clean Pd(111), surface Pd atom (bonded to H and 9 Pd; level with the adsorbate-free surface's top heavy atom; one of 4 alike) beside reacted H2 (split into 2 × H (on Pd)), coverage 0.95 per nm² by r2SCAN+rVV10 (remark: other products may be lower) → bonded Pd–H distance 1.79 Å, shortest Pd–Pd bond 2.72 Å, maximum Pd–Pd bond length 2.81 Å